We ran DD-PBE0 on HSE06 geometries on Sc on Hf's site next to Si on Hf's site in HfO2 (space group Pca21) (charge 0, spin 1/2, about C1 symmetry, nucleus: O with 1 Si at 1.77 Å, 1 Sc at 2.57 Å and 1 Hf at 2.65 Å, with the most spin) (remark: a lower, rearranged state exists; the electron may be partly the host's own) and found that its isotropic ¹⁷O hyperfine constant A_iso is -47.0 MHz, its anisotropic ¹⁷O hyperfine coupling constant b (A∥ = a + 2b) is -119 MHz, its ¹⁷O CQ is -11.9 MHz and its Voronoi spin population of the atom is 0.768 electrons.